Calculated properties

Calculations on Fe(110) on Sc2O3(110) (bixbyite structure) with r2SCAN+rVV10 with HSE06 band edges yield an electron barrier of 1.98 eV.